Simulation summary

1. Hg2Mo2O7 (P-1): r²SCAN static dielectric constant 16
2. Sr(HSeO3)2 (P-1), electrons: r2SCAN+SOC (remark: The electrons are so heavy that they may hop rather than move in bands, which the calculation assumes) thermoelectric power at 900 K and a carrier density of 1e+18 cm⁻³ -832 μV/K, thermoelectric power at 900 K and a carrier density of 1e+19 cm⁻³ -634 μV/K, thermoelectric power at 900 K and a carrier density of 1e+20 cm⁻³ -435 μV/K, thermoelectric power at 900 K and a carrier density of 1e+21 cm⁻³ -237 μV/K
3. C2H10Ce2F10N2 (C2/c), electrons in the conduction band: r2SCAN+SOC (remark: The electrons are so heavy that they may hop rather than move in bands, which the calculation assumes) thermoelectric power at 900 K and a carrier density of 1e+18 cm⁻³ -912 μV/K, thermoelectric power at 900 K and a carrier density of 1e+19 cm⁻³ -713 μV/K, thermoelectric power at 900 K and a carrier density of 1e+20 cm⁻³ -515 μV/K, thermoelectric power at 900 K and a carrier density of 1e+21 cm⁻³ -316 μV/K
4. AsCdPSn (I212121), evaluated at temperature T = 600 K: r2SCAN+rVV10 cubic-to-harmonic force ratio in percent at classical thermal displacements 26, percentage of the inverse lifetime of heat-carrying phonons due to four-phonon collisions 30, Wigner coherence term as a percentage of total κL 2
5. La2O4 (C2/m), p-type conduction: r2SCAN+SOC peak thermoelectric power factor per relaxation time at 300 K 17 ×10¹⁰ W/(m K² s), peak thermoelectric power factor per relaxation time at 600 K 37 ×10¹⁰ W/(m K² s), peak thermoelectric power factor per relaxation time at 900 K 43 ×10¹⁰ W/(m K² s)
6. Bi4In2S9 (P-3c1), evaluated at temperature T = 300 K: r2SCAN+rVV10 median heat-carrier MFP 25 nm, median vg of heat-carrying phonons 1.6 km s⁻¹, median relaxation time τ of the heat carriers 12 ps
7. NbPV (Pnma): r²SCAN rms vibrational amplitude of niobium along a single axis at T = 0 K 0.034 Å, rms vibrational amplitude of vanadium along a single axis at T = 0 K 0.039 Å, rms vibrational amplitude of phosphorus along a single axis at T = 0 K 0.042 Å
8. alpha-bismuth arsenate, p-type conduction: r2SCAN+SOC thermoelectric power at 600 K and a carrier density of 1e+18 cm⁻³ 765 μV/K, thermoelectric power at 600 K and a carrier density of 1e+19 cm⁻³ 566 μV/K, thermoelectric power at 600 K and a carrier density of 1e+20 cm⁻³ 368 μV/K, thermoelectric power at 600 K and a carrier density of 1e+21 cm⁻³ 174 μV/K
9. Ca2Zr7O16 (R-3): r²SCAN linear thermal expansion coefficient αa at 300 K 8.0 ×10⁻⁶ K⁻¹, b-axis CTE at 300 K 8.0 ×10⁻⁶ K⁻¹, αc(300 K) 8.4 ×10⁻⁶ K⁻¹
10. Cu2GeHgS3Te (Cm), electrons in the conduction band: HSE06+SOC thermoelectric power at 300 K and a carrier density of 1e+18 cm⁻³ -234 μV/K, thermoelectric power at 300 K and a carrier density of 1e+19 cm⁻³ -88 μV/K, thermoelectric power at 300 K and a carrier density of 1e+20 cm⁻³ -44 μV/K
11. AlLa3S7Zn (P63), evaluated at temperature T = 600 K: r²SCAN median heat-carrier MFP 15 nm, median vg of heat-carrying phonons 2.3 km s⁻¹, median relaxation time τ of the heat carriers 5.5 ps
12. BeCdGe2P4 (I-4), evaluated at temperature T = 300 K: r²SCAN ω at 50% κph accumulation 47 cm⁻¹, ω at 90% κph accumulation 110 cm⁻¹
13. GeN4SnZn2 (I-4): r²SCAN (remark: signs depend on the cell's orientation) SHG tensor component d31 -5.38 pm/V, SHG tensor component d14 -1.62 pm/V
14. molybdenum difluoride dioxide (Pmc21), electrons in the conduction band: HSE06+SOC thermoelectric power at 300 K and a carrier density of 1e+18 cm⁻³ -609 μV/K, thermoelectric power at 300 K and a carrier density of 1e+19 cm⁻³ -411 μV/K, thermoelectric power at 300 K and a carrier density of 1e+20 cm⁻³ -215 μV/K, thermoelectric power at 300 K and a carrier density of 1e+21 cm⁻³ -44 μV/K
15. Cd2OS (Cmc21): r2SCAN+SOC (remark: The undoped crystal's own electrons and holes change the coefficient by 10 μV/K or more up to 10¹⁸ per cm³ at 600 K and up to 10¹⁹ at 900 K, and the second set's often at heavier doping and lower temperature too. Those values, of which some even have their sign reversed, hang on the gap, and on giving electrons and holes the same relaxation time. r2SCAN usually makes a gap too narrow. HSE06 gives these bands a gap of 1.06 eV) thermopower of the undoped material at 300 K assuming DOS-proportional scattering -750 μV/K, thermopower of the undoped material at 600 K assuming DOS-proportional scattering -355 μV/K, thermopower of the undoped material at 900 K assuming DOS-proportional scattering -230 μV/K
16. C15 Fe2Gd (Fd-3m): GGA-PBEsol current-weighted carrier mean free path ℓ (300 K) 4.2 nm, current polarization (j_maj − j_min)/(j_maj + j_min) -6 %
17. O9P3Ru (C2/c): r²SCAN distance between the nearest phosphorus and oxygen atoms 1.49 Å, distance between the nearest ruthenium and oxygen atoms 2.01 Å
18. Ba2S4Zr (I4/mmm), p-type conduction: HSE06+SOC thermoelectric power at 300 K and a carrier density of 1e+18 cm⁻³ 580 μV/K, thermoelectric power at 300 K and a carrier density of 1e+19 cm⁻³ 383 μV/K, thermoelectric power at 300 K and a carrier density of 1e+20 cm⁻³ 196 μV/K, thermoelectric power at 300 K and a carrier density of 1e+21 cm⁻³ 85 μV/K
19. Cu3In3O8 (P21/c): r²SCAN enthalpy of formation -1.3 eV per atom
20. Ba2BrInO3 (P4/nmm): r²SCAN phonon cut-off frequency ν_max 619 cm⁻¹, maximum longitudinal phonon frequency at the Gamma point 619 cm⁻¹, mean phonon frequency 205 cm⁻¹, Debye temperature θD from the average phonon frequency 393 K, largest gap in the phonon spectrum 0 cm⁻¹, zero-point vibrational energy 38.1 meV/atom
21. gamma-palladium(II) chloride (P21/c): r2SCAN+SOC (remark: The undoped crystal's own electrons and holes change the coefficient by 10 μV/K or more up to 10¹⁸ per cm³ at 600 K and up to 10¹⁹ at 900 K, and the second set's often at heavier doping and lower temperature too. Those values, of which some even have their sign reversed, hang on the gap, and on giving electrons and holes the same relaxation time. r2SCAN usually makes a gap too narrow. HSE06 gives these bands a gap of 2.08 eV) σ/τ (undoped, 600 K) 0.0038 ×10¹⁸ per Ω m s, σ/τ (undoped, 900 K) 0.092 ×10¹⁸ per Ω m s
22. Au2In3RhY3 (P-62m): PBEsol+SOC ħω_p 3.4 eV, ⟨v_F²⟩^(1/2) 0.39 ×10⁶ m/s, N(EF) for both spins 0.62 per eV per atom, electron-phonon coupling strength 0.48, electron-phonon coupling parameter for transport 0.64, phonon energy ħω where cumulative λtr(ω) reaches λtr/2 8.2 meV
23. AlKTe2 (I4/mcm): r2SCAN+rVV10 (remark: without LO-TO splitting) maximum zone-center phonon frequency (no LO-TO splitting) 345 cm⁻¹
24. Ca5CuO6 (C2/m): r2SCAN and HSE06 static dielectric constant 22
25. Cr3Rh (Pm-3n): r²SCAN (remark: without LO-TO splitting) maximum zone-center phonon frequency (no LO-TO splitting) 275 cm⁻¹
26. WMo3Te2Se6 (P-6m2), at 600 K: r2SCAN+rVV10 lattice thermal conductivity 14 W/(m·K), lattice thermal conductivity κl in the absence of isotopic disorder 14 W/(m·K), lattice thermal conductivity at a crystallite size of 100 nm 8.1 W/(m·K), thermal diffusivity due to phonons 7.4 mm²/s, heat capacity at constant volume (Cv) 1.86 MJ/(m³ K), heat-capacity-weighted phonon–phonon linewidth in per cent of frequency 0.74
27. LaGa2 (P6/mmm): r²SCAN rms vibrational amplitude of lanthanum along a single axis at T = 298 K 0.082 Å, rms vibrational amplitude of gallium along a single axis at T = 298 K 0.105 Å
28. cotunnite-type stannous chloride (Pnma): r2SCAN+rVV10 first moment of the normalized tin partial phonon density of states 76 cm⁻¹, first moment of the normalized chlorine partial phonon density of states 143 cm⁻¹
29. Ba2In2O5 (Ima2), at 300 K: r²SCAN cubic-to-harmonic force ratio in percent at classical thermal displacements 20, percentage of the inverse lifetime of heat-carrying phonons due to four-phonon collisions 8, Wigner coherence term as a percentage of total κL 13
30. Al3Cs2F12Li (R-3m), p-type conduction: r2SCAN+SOC (remark: The holes are so heavy that they may hop rather than move in bands, which the calculation assumes) thermoelectric power at 900 K and a carrier density of 1e+18 cm⁻³ 927 μV/K, thermoelectric power at 900 K and a carrier density of 1e+19 cm⁻³ 729 μV/K, thermoelectric power at 900 K and a carrier density of 1e+20 cm⁻³ 530 μV/K, thermoelectric power at 900 K and a carrier density of 1e+21 cm⁻³ 332 μV/K
31. BaSrGaGeN (P21/m): r2SCAN+SOC (remark: The undoped crystal's own electrons and holes change the coefficient by 10 μV/K or more up to 10¹⁹ per cm³ at 300 K, up to 10²⁰ at 600 K and up to 10²⁰ at 900 K, and the second set's often at heavier doping and lower temperature too. Those values hang on the gap, and on giving electrons and holes the same relaxation time. r2SCAN usually makes a gap too narrow. HSE06 gives these bands a gap of 0.37 eV) thermopower of the undoped material at 300 K assuming DOS-proportional scattering 138 μV/K, thermopower of the undoped material at 600 K assuming DOS-proportional scattering 103 μV/K, thermopower of the undoped material at 900 K assuming DOS-proportional scattering 96 μV/K
32. AsBe2P3Si2 (C2): r²SCAN highest polar LO phonon frequency 606 cm⁻¹